Calculated properties

- SrMgBiH (P3m1): r²SCAN calculated density 5.40 g/cm^3, energy relative to competing phases 39 meV atom⁻¹
- RuAsTe (P2_1/c): r²SCAN total magnetic moment per atom 0.0 μB per atom
- Ge3Te2Se (P3m1): r2SCAN+D4 electron effective mass for density of states calculations 0.87 m₀, smallest splitting between the lowest and next conduction bands near the conduction band minimum 0.29 eV, electron effective mass in the lightest direction 0.11 m₀, m*e along the heaviest axis 0.33 m₀, energy separation to the next conduction band at the CBM 0.37 eV, hole DOS mass 1.27 m₀
- KAuTe2 (P4/mbm): r2SCAN+rVV10 static εr 12
- RbScBr3 (P6_3/mmc): r2SCAN+rVV10 E_form -1.9 eV per atom
- OsBeGe (P3_212): r²SCAN total magnetic moment per atom 0.0 μB per atom
- NbO2Br (Pnma): r2SCAN+D4 calculated density 4.85 g/cm^3, energy relative to competing phases -9 meV atom⁻¹
- Ti3ZnC (Pm-3m), wavelength: 633, thickness: 10: PBEsol, from the optical spectrum conduction-electron plasma energy 3.41 eV
- Sr4H4I3Br (Pmm2): DD-r2SCANH with spin-orbit coupling calculated electronic band gap 5.1 eV
- CrSI (P4_2/mmc): r2SCAN+rVV10 total magnetic moment per atom 1.0 μB per atom
- BaGaSnH (P-3m1): r2SCAN with spin-orbit coupling valley splitting energy at the top of the valence band with the r2SCAN meta-GGA 0.000 meV
- LiPH2Se2 (C2/m): r2SCAN+D4 electron effective mass for density of states calculations 0.62 m₀, smallest splitting between the lowest and next conduction bands near the conduction band minimum 1.09 eV, electron effective mass in the lightest direction 0.27 m₀, m*e along the heaviest axis 1.22 m₀, energy separation to the next conduction band at the CBM 1.19 eV, hole DOS mass 1.93 m₀
- RbAgSe (Pnma): r2SCAN+rVV10 mean atomic volume 37 A^3/atom
- SrCaTi2O6 (Pmn21): r2SCAN+rVV10 calculated density 4.62 g/cm^3, energy relative to competing phases 14 meV atom⁻¹, cohesive energy (E_coh) 6.61 eV per atom
- CaPbTi2O6 (Pm): r2SCAN+rVV10 calculated density 6.24 g/cm^3, cohesive energy (E_coh) 6.25 eV per atom
- Cs2LiScI6 (P-3m1): r2SCAN+rVV10 total magnetic moment per atom 0.0 μB per atom